| Crystal | Symmetry | System | expt. | Theory | Threshold energy for strong absorption (10 per micrometer) [eV] | Reflectance (589 nm) [%] | Optical constant n at 589 nm | Im(ñ) at 589 nm | Optical constant n at 193 nm | Im(ñ) at 193 nm |
|---|---|---|---|---|---|---|---|---|---|---|
| anorpiment (arsenic trisulfide) | - | pressurized to 0.5 GPa | As2S3 (amorphous) at ambient pressure: refractive index 2.41 (infrared) | HSEsol | 3.202 | 22.74 | 2.823 | 0.000 | 2.311 | 1.990 |
| Mg4SSe2Te | Aem2 | - | - | HSE | 4.703 | 13.76 | 2.179 | 0.000 | 2.572 | 1.770 |
| Sr3MoO6 | C2/m | pressurized to 5 GPa | - | r²SCAN | 3.245 | 16.21 | 2.348 | 0.000 | 1.915 | 0.091 |
| Na4AlGaF10 | C2/m | +3.6% shear strain between [100] and [010] | - | GGA-PBEsol | 6.782 | 2.569 | 1.382 | 0.000 | 1.593 | 0.080 |
| zinc metasilicate | Pnma | - | ZnSiO3 (amorphous): refractive index 1.65 (at 589 nm) | N12-SX | 7.451 | 8.494 | 1.823 | 0.000 | 2.038 | 0.002 |
| CaSn2S3 | P-3m1 | pressurized to 3 GPa | - | LDA | 1.774 | 42.22 | 4.547 | 0.841 | 1.049 | 1.933 |
| AgH4WNTe4 | I-4 | - | - | HSE06+D3 | 1.443 | 30.26 | 2.829 | 1.251 | 1.988 | 1.406 |
| copper aluminum disulfide | Fdd2 | - | CuAlS2 (chalcopyrite, I-42d): refractive index 2.4 | HSE | 4.238 | 17.73 | 2.454 | 0.000 | 2.231 | 1.068 |